Computed values

Crystal	Symmetry	System	Method	Remark	Result
cubic Co<sub>2</sub>FeSi	Fm-3m	-	GGA-PBEsol	doubtful	degree of spin polarisation around E<sub>F</sub> -66.33 %
rhombohedral GdNiAl<sub>4</sub>Ge<sub>2</sub>	R-3m	-	r²SCAN	doubtful	degree of spin polarisation around E<sub>F</sub> 5.25 %
tetragonal CaZrMn<sub>4</sub>Si<sub>4</sub>	P4/mmm	point defect Ga<sub>Si</sub> (site 2 of 2), 1 in 16	HSE	doubtful: the average over energy may be far from the value at the Fermi level itself, and can even change the other way	degree of spin polarisation around E<sub>F</sub> -24.12 %
triclinic Ir<sub>3</sub>Co<sub>4</sub>	P-1	(010) surface plane, 10.4 Å film	HSE	doubtful: the cells may be in different spin or electronic states, so their differences needn't come from the stated change	degree of spin polarisation around E<sub>F</sub> -22.36 %; largest on-site spin moment 2.392 μB
Mg4MnPd5	P4/mmm	(110) surface, 8.5 Å film	GGA-PBEsol	not the ground state	degree of spin polarisation around E<sub>F</sub> -13.09 %; largest on-site spin moment 4.117 μB
tetragonal MnFe<sub>2</sub>CoNi<sub>2</sub>	P4mm	(110) surface plane, 6.9 Å film	GGA-PBEsol	-	degree of spin polarisation around E<sub>F</sub> -34.75 %; largest on-site spin moment 3.738 μB
tetragonal MgV<sub>2</sub>Ga<sub>4</sub>	I4/mmm	point defect Zr<sub>V</sub>, 1 in 8	r²SCAN	doubtful	degree of spin polarisation around E<sub>F</sub> -10.87 %; total magnetization of the cell 0.687 μB; largest on-site spin moment 2.129 μB
tetragonal Rh<sub>5</sub>Ni<sub>4</sub>	I4/mmm	(001) surface plane, 3.6 Å film	GGA-PBEsol	-	degree of spin polarisation around E<sub>F</sub> -33.81 %; largest on-site spin moment 0.763 μB